N-on-C substitutional center near the interface of SiO2 with the polar basal planes of 4H-SiC, within the 4H-SiC layer, 3.9 Å from its Si-polar (0001) face adjoining SiO2 at interface 1, site bonded to 4 Si
functional: HISS
remark: one site in one model; one charge is only metastable; a charge may be bound only by the small cell; the same calculation in HSE06 missed its lab check
transition level above valence band of 4H-SiC (+1/0): 3.73 eV